First-principles data

According to hybrid DFT (HSE06), FeCoSi (Pnma, no. 62) has a magnetization M of 1.24 Bohr magnetons per atom.